DFT results

orthorhombic Pt₂LaGeSi (space group Pmm2), ε_biax = +4.5% in the (100) plane by PBEsol -> density of electronic states g(E) within roughly 0.2 eV on either side of the Fermi level 0.568 states/eV per atom, E_strain 47.98 meV atom⁻¹, avg. in-plane stress (+ = tension) 8.473 GPa
CoPt2Al (space group R3m) by rSCAN -> density of electronic states g(E) within roughly 0.2 eV on either side of the Fermi level 0.531 states/eV per atom, mean magnitude of the group velocity on the Fermi surface 4.864 10⁵ m/s, spin polarisation of the electronic states near the Fermi level -7.76 %, highest spin magnetic moment among all atomic sites 1.652 μ_B
cubic actinium hydride (AcH₂) (space group Fm3̄m), -2.25% strain applied along the [111] axis by r2SCAN+rVV10 -> density of electronic states g(E) within roughly 0.2 eV on either side of the Fermi level 0.283 states/eV per atom, mean magnitude of the group velocity on the Fermi surface 6.027 10⁵ m/s, E_strain 3.272 meV atom⁻¹, uniaxial normal stress (compression negative) -2.664 GPa
Co2PI (space group P-6m2), at 5 GPa by PBE -> density of electronic states g(E) within roughly 0.2 eV on either side of the Fermi level 0.747 states/eV per atom, mean magnitude of the group velocity on the Fermi surface 3.101 10⁵ m/s